Calculated properties

BaZrTeO$_6$ [P$\bar{3}$1c, #163]
functional: r2SCAN
Ba 5p PDOS per atom integrated over occupied states: 5.9
VBM-referenced center of mass of the occupied Ba 5p partial DOS: -9.89 eV
Zr 4d PDOS per atom integrated over occupied states: 1.7
VBM-referenced center of mass of the occupied Zr 4d partial DOS: -2.63 eV
Te 5s PDOS per atom integrated over occupied states: 0.7
VBM-referenced center of mass of the occupied Te 5s partial DOS: -8.47 eV

Li$_4$PdGeO$_6$ [C2, #5]
functional: r2SCAN
Pd 4d PDOS per atom integrated over occupied states: 7.9
VBM-referenced center of mass of the occupied Pd 4d partial DOS: -3.54 eV
Ge 4s PDOS per atom integrated over occupied states: 0.6
VBM-referenced center of mass of the occupied Ge 4s partial DOS: -7.15 eV
Ge 4p PDOS per atom integrated over occupied states: 0.9
VBM-referenced center of mass of the occupied Ge 4p partial DOS: -4.60 eV

InMo$_3$Se$_3$ [P6$_3$/m, #176]
functional: r2SCAN
In 5s PDOS per atom integrated over occupied states: 1.9
E$_F$-referenced center of mass of the occupied In 5s partial DOS: -4.22 eV
In 5p PDOS per atom integrated over occupied states: 0.9
Mo 4d PDOS per atom integrated over occupied states: 5.2
E$_F$-referenced center of mass of the occupied Mo 4d partial DOS: -3.16 eV
Se 4p PDOS per atom integrated over occupied states: 4.5

Sr$_2$MgGa$_3$Ge$_4$ [P$\bar{4}$m2, #115]
functional: r2SCAN
Ge 4p PDOS per atom integrated over occupied states: 3.2
E$_F$-referenced center of mass of the occupied Ge 4p partial DOS: -3.13 eV